According to r2SCAN+rVV10//rev-vdW-DF2, the reaction Si(CH3)3(OH)* → Si(CH3)2(OH)* + CH3* on Ru(0001) (remark: the same calculation in rev-vdW-DF2 missed its lab check) has an ETS − EIS, with the adsorbed reactant as initial state of 0.76 eV and a transition-state energy referenced to the vapor-phase reactant of -0.35 eV.
According to r2SCAN+rVV10//rev-vdW-DF2, BBB* → B2* + B* on Mo(110) (remark: the same calculation in rev-vdW-DF2 missed its lab check; a much lower path may exist) has an ETS − EIS, with the adsorbed reactant as initial state of 1.27 eV.
At the rev-vdW-DF2 level, the reaction CH2CHCH2O* → CH2CHCHO* + H* on Rh(111) (remark: this method missed its lab check) shows an ETS − EIS, with the adsorbed reactant as initial state of 0.22 eV.
At the r2SCAN+rVV10//rev-vdW-DF2 level, CF3CO* → CF2CO* + F* on Ir(211) (remark: the same calculation in rev-vdW-DF2 missed its lab check) shows an ETS − EIS, with the adsorbed reactant as initial state of 1.23 eV.